First-principles data

amorphous-phase HfF<sub>4</sub>, reaction HfH2* + F* + SiH4(g) → HfH3* + SiH3F(g) at a top Hf atom (originally bonded to 6 F), in-plane supercell area: 1.39 nm2
functional: ωB97M-V//r2SCAN+rVV10
remark: not checked against measurements; includes a rearrangement of the surface; one site of one small amorphous model
reaction energy of the ligand's uptake: 0.83 eV

LaF<sub>3</sub>(0001) slab, reaction La(NMe2)2* + F* + Ga(NMe2)3(g) → La(NMe2)3* + GaF(NMe2)2(g) at a top La atom (originally bonded to 9 F), in-plane supercell area: 1.33 nm2
functional: rev-vdW-DF2//r2SCAN+rVV10
remark: not checked against measurements; a state may be metastable
reaction energy of the ligand's uptake: 1.46 eV

YF<sub>3</sub>(010) slab, reaction Y* + TMEDA(g) → Y(TMEDA)* (TMEDA = tetramethylethylenediamine) at a top Y atom (originally bonded to 8 F), in-plane supercell area: 1.66 nm2
functional: RPBE//r2SCAN+rVV10
remark: not checked against measurements
reaction energy of the ligand's uptake: 0.48 eV

ZnF<sub>2</sub>(110) with a single ZnF<sub>2</sub> unit added, reaction Zn* + F* + Sn(acac)2(g) → Zn(acac)* + SnF(acac)(g) at the added Zn atom (originally bonded to 5 F), in-plane supercell area: 1.65 nm2
functional: rev-vdW-DF2//r2SCAN+rVV10
remark: not checked against measurements
reaction energy of the ligand's uptake: -1.11 eV

LiF(100) slab, reaction Li* + F* + HCOOH(g) → Li(HCOO)* + HF(g) at a top Li atom (originally bonded to 5 F), in-plane supercell area: 1.18 nm2
functional: ωB97M-V//r2SCAN+rVV10
remark: not checked against measurements
reaction energy of the ligand's uptake: 0.58 eV

five-coordinate site of α-AlF<sub>3</sub>(01-12), reaction Al* + F* + Sn(acac)2(g) → Al(acac)* + SnF(acac)(g) at a top Al atom (originally bonded to 5 F), in-plane supercell area: 1.92 nm2
functional: RPBE//r2SCAN+rVV10
remark: not checked against measurements
reaction energy of the ligand's uptake: -0.77 eV

amorphous HfO2 with 6.7 F per nm², reaction Hf* + F* + CH3OH(g) → Hf(OCH3)* + HF(g) at a top Hf atom (originally bonded to 5 F and 1 O), 1.19 nm² cell
functional: RPBE//r2SCAN+rVV10
remark: not checked against measurements; one patch of a glass that a learned potential made; the surface is metastable, as it has a lower form
reaction energy of the ligand's uptake: 0.31 eV

HfO<sub>2</sub>(-111) (monoclinic, fluorinated surface, 18.3 F/nm²), reaction HfCl* + F* + SiCl4(g) → HfCl2* + SiFCl3(g) at a top Hf atom (originally bonded to already come out onto the surface, 6.3 Å from its site, and has 6 F), 1.31 nm² cell of a rebuilt version of the surface
functional: r2SCAN+rVV10
remark: not checked against measurements; the surface has many rebuilt forms, and lower ones may exist; the surface is metastable, as it has a lower form
reaction energy of the ligand's uptake: -0.30 eV